Computed values

the aqueous cleavage of the Si-N bond of Si(NHSiH3)2(NH2)-NH2 (a cluster model of silicon nitride) by acid hydrolysis with H3O⁺, 3 further explicit waters, etchant at 1 mol/L, associative path / PBE0-D3(BJ)/SMD//B3LYP-D4 (remark: this method missed its lab check) / product-complex free energy at 25 °C, referenced to the free reactants -90.9 kJ/mol
F⁻-induced Si–Sn bond scission in the SiGeSn model cluster SiH3-SnH3 in water, microsolvated by 3 extra waters, 1 mol/L etchant, associative route / ωB97M-V/C-PCM//B3LYP-D4 (remark: this method missed its lab check) / product-complex free energy at 25 °C, referenced to the free reactants -14.7 kJ/mol
aqueous Si-O scission with the HF/H3O⁺ pair as the etchant (SiF3-OSiF3 cluster for SiO2), 3 additional explicit water molecules, 1 M preassociated etchant, associative pathway / ωB97M-V/SMD//B3LYP-D4 (remark: this method missed its lab check) / product-complex free energy at 25 °C, referenced to the free reactants 30.0 kJ/mol
cleavage of the Hf–O bond by aqueous H2PO4⁻ in the Hf(OH)3-OHf(OH)3 cluster model of HfO2, with 3 extra explicit water molecules and 1 M etchant, route where the new group first attaches to the metal / ωB97M-V/SMD//B3LYP-D4 (remark: this method missed its lab check; includes the metal's uptake of water; the metal may hold too few waters; forms with a further bridge, which can be much lower, were left out) / product-complex free energy at 25 °C, referenced to the free reactants -66.1 kJ/mol
F⁻-mediated aqueous-phase reaction of H2O with the silicon cluster model Si(OH)3-SiH3 that breaks the Si–Si bond, microsolvated by 3 extra waters, 1 mol/L etchant, associative route / r2SCAN-D4/SMD//B3LYP-D4 (remark: this method missed its lab check) / product-complex free energy at 25 °C, referenced to the free reactants -106.5 kJ/mol
the aqueous cleavage of the Al-O bond of Al(OH)2(H2O)-OSi(OH)3 (a cluster model of a silicate of Al) by NH2OH (by its O), 3 further explicit waters, etchant at 1 mol/L, a path on which the metal first binds the new group / ωB97M-V/C-PCM//B3LYP-D4 (remark: this method missed its lab check; includes the metal's uptake of water; the metal may hold too few waters; forms with a further bridge, which can be much lower, were left out) / product-complex free energy at 25 °C, referenced to the free reactants -9.1 kJ/mol
Si(NH2)-NH + F⁻ reaction (aq, Si–N cleavage, corner site of the Si4(NH)6 cage model of silicon nitride, other corners bearing H), microsolvated by 3 extra waters, 1 mol/L etchant, associative route / ωB97M-V/SMD//B3LYP-D4 (remark: this method missed its lab check) / product-complex free energy at 25 °C, referenced to the free reactants -20.6 kJ/mol
aqueous cleavage of the Si-N bond of Si(NH2)2F-NHSiH3 (a cluster model of silicon nitride) by NH2OH (by its O), microsolvated by 3 extra waters, 1 mol/L etchant, associative route / r2SCAN-D4/SMD//B3LYP-D4 (remark: this method missed its lab check) / product-complex free energy at 25 °C, referenced to the free reactants -37.2 kJ/mol